Simulation summary

compound, system, theory, remark, result
anatase-phase TiO2 with 1 Ti replaced by Pb and 2 O replaced by F in a cell of 16 formula units, "minimum-energy configuration among those examined, no residual stress, sp. gr. P-4m2, anatase parent-cell axes (a ≤ b), monodomain at constant strain and 0 K", r2SCAN+rVV10 with PBEsol's Born charges and ε∞, this method missed its lab check, "large-signal ε_r (E ∥ b, ±1 MV/cm) 49.3; induced polarization ΔP along b at E = 1 MV/cm 4.28 μC cm⁻²; energy storage density at 1 MV/cm along b 2.13 J/cm³"
16-formula-unit rock-salt MgO supercell with 2 Sc_Mg and 1 V_Mg, "lowest arrangement found, stress-free, space group Fmm2, pseudocubic axes a ≤ b ≤ c, single domain at 0 K and fixed strain", LDA, "not checked against measurements; r2SCAN+rVV10 misses the rise in permittivity seen in real (Be,Mg)O films", effective dielectric constant along the c axis over a ±1 MV/cm field range 11.6; ΔP_c at 1 MV/cm 0.94 μC cm⁻²; charged energy density for a c-axis field of 1 MV/cm 0.47 J/cm³
"(Na, Ta) co-substituted perovskite BaTiO3 (2 Na on Ba sites and 2 Ta on Ti sites per 8 formula units)", "single SQS, zero stress, Cm, pseudocubic a ≤ b ≤ c, monodomain, 0 K, clamped", PBEsol, "the same calculation in r2SCAN+rVV10 missed its lab check; seems to include a switch that may be irreversible; the cell is polar, so this may be a frozen ferroelectric's response", "large-signal ε_r (E ∥ b, ±1 MV/cm) 204; field-induced polarization at 1 MV/cm along the b axis, for the stiffer field polarity 6.29 μC cm⁻²; stored energy density at 1 MV/cm along the b axis for the stiffer field polarity 2.97 J/cm³; induced polarisation along the b axis at 1 MV/cm (softer polarity) 29.74 μC cm⁻²; charged energy density for a b-axis field of 1 MV/cm with the dielectrically softer polarity 6.91 J/cm³"
"(Bi, Na) co-doped BaTiO3 perovskite (1 Bi and 1 Na on Ba sites per 8 f.u.)", "lowest-energy config. found, zero-stress cell, s.g. Cm, pc axes a ≤ b ≤ c, monodomain, const. strain, 0 K", PBEsol, "the same calculation in r2SCAN+rVV10 missed its lab check; functionals give different space groups; seems to include a switch that may be irreversible; the cell is polar, so this may be a frozen ferroelectric's response", "large-signal ε_r (E ∥ b, ±1 MV/cm) 143; field-induced polarization at 1 MV/cm along the b axis, for the stiffer field polarity 9.93 μC cm⁻²; stored energy density at 1 MV/cm along the b axis for the stiffer field polarity 3.98 J/cm³; induced polarisation along the b axis at 1 MV/cm (softer polarity) 15.22 μC cm⁻²; charged energy density for a b-axis field of 1 MV/cm with the dielectrically softer polarity 4.25 J/cm³"
perovskite BaTiO3 with 1 La for Ba and 1 Li for Ba in 8 formula units, "lowest arrangement found, stress-free, space group P4mm, pseudocubic axes a ≤ b ≤ c, single domain at 0 K and fixed strain", PBEsol, "the same calculation in r2SCAN+rVV10 missed its lab check; the cell is polar, so this may be a frozen ferroelectric's response", "large-signal ε_r (E ∥ b, ±1 MV/cm) 190; induced polarization ΔP along b at E = 1 MV/cm 16.71 μC cm⁻²; energy storage density at 1 MV/cm along b 5.24 J/cm³"
perovskite CaTiO3 with 4 Bi for Ca and 4 Sc for Ti in 8 formula units, "one quasi-random cell, stress-free, space group Cc, pseudocubic axes a ≤ b ≤ c, single domain at 0 K and fixed strain", r2SCAN+rVV10 with PBEsol's Born charges and ε∞, "this method missed its lab check; the perovskite cell's tilts and polarity may come from its cation order; the cell is polar, so this may be a frozen ferroelectric's response; r2SCAN+rVV10 overestimates undoped CaTiO3's permittivity", "effective dielectric constant along the c axis over a ±1 MV/cm field range 50.0; field-induced polarisation along c at 1 MV/cm, stiffer sense 4.27 μC cm⁻²; dielectric energy density at 1 MV/cm along the stiffer of the ±c directions 2.14 J/cm³; P(1 MV/cm) − P(0) along c in the softer sense 4.41 μC cm⁻²; ESD at 1 MV/cm (along c, softer polarity) 2.22 J/cm³"
"SrZrO3 (perovskite, 8 f.u. cell, 1 C in place of Zr)", "stress-free, space group P1, pseudocubic axes a ≤ b ≤ c, single domain at 0 K and fixed strain", r2SCAN+rVV10 with PBEsol's Born charges and ε∞, not checked against measurements, "effective dielectric constant along the c axis over a ±1 MV/cm field range 27.9; field-induced polarisation along c at 1 MV/cm, stiffer sense 2.35 μC cm⁻²; dielectric energy density at 1 MV/cm along the stiffer of the ±c directions 1.17 J/cm³; P(1 MV/cm) − P(0) along c in the softer sense 2.42 μC cm⁻²; ESD at 1 MV/cm (along c, softer polarity) 1.21 J/cm³"
perovskite SrZrO3 supercell of 8 formula units with 2 Sr replaced by La and another 1 Sr removed, "lowest-energy configuration found, zero stress, space group Pm, pseudocubic axes a ≤ b ≤ c, single-domain response at 0 K and constant strain", r2SCAN+rVV10 with PBEsol's Born charges and ε∞, "not checked against measurements; the cell is polar, so this may be a frozen ferroelectric's response", large-signal permittivity along a over ±1 MV/cm 35.3; polarization change ΔP along a under 1 MV/cm applied in the dielectrically stiffer sense 3.01 μC cm⁻²; dielectric energy density under 1 MV/cm applied in the less polarizable sense along a 1.50 J/cm³; a-axis polarisation induced by a field of 1 MV/cm in the more polarisable sense 3.07 μC cm⁻²; ESD at 1 MV/cm along a (softer bias polarity) 1.52 J/cm³